Computed values

a shorted capacitor of wurtzite Al0.67Sc0.33N (0001) between W(110) electrodes, 8 cation planes thick, ordered alloy with zigzag chains of the rarer cation, bcc W strained to fit the film, abrupt single-domain model, with 1 N added for each outermost cation at its top interface, at the bottom electrode by PBEsol on r²SCAN+rVV10 geometries (remark: the same calculation in r2SCAN+rVV10 missed its lab check; an electrode reconstructed; includes any change in the interface's bonding) → electron barrier change ΔΦ_n upon polarization switching (away from the electrode minus toward it) -0.26 eV
ferroelectric Pca2_1 Hf₀.₅Zr₀.₅O₂(001) film sandwiched between O-terminated IrO₂(100) electrodes under short-circuit conditions, 8 cation planes thick, ordered alloy, rutile IrO2 strained to fit the film, abrupt single-domain model, polarization counted from cubic fluorite, with 1/2 O removed for each outermost cation at its top interface, at the bottom electrode by PBEsol with a finer k-mesh on r²SCAN+rVV10 geometries (remark: the same calculation in r2SCAN+rVV10 missed its lab check; an electrode reconstructed; includes any change in the interface's bonding) → electron barrier change ΔΦ_n upon polarization switching (away from the electrode minus toward it) 2.04 eV
ferroelectric Pca2_1 Hf₀.₅Zr₀.₅O₂(001) film sandwiched between O-terminated RuO₂(100) electrodes under short-circuit conditions, 8 cation planes thick, ordered alloy, rutile RuO2 strained to fit the film, abrupt single-domain model, polarization counted from cubic fluorite, with 1 O removed for each outermost cation at its top interface, at the top electrode by r²SCAN+rVV10 (remark: this method missed its lab check; an electrode reconstructed; sensitive to spin; includes any change in the interface's bonding) → electron barrier change ΔΦ_n upon polarization switching (away from the electrode minus toward it) -0.14 eV, effective screening length of the electrodes -0.013 Å
wurtzite-type AlN(0001) capacitor with Ti-terminated TiN(111) electrodes at zero bias, 8 cation planes thick, rock-salt TiN strained to fit the film, abrupt single-domain model, with 1/3 N removed for each outermost cation at its top interface, at the top electrode by PBEsol with a finer k-mesh on r²SCAN+rVV10 geometries (remark: the same calculation in r2SCAN+rVV10 missed its lab check; sensitive to spin; includes any change in the interface's bonding) → electron barrier change ΔΦ_n upon polarization switching (away from the electrode minus toward it) -0.67 eV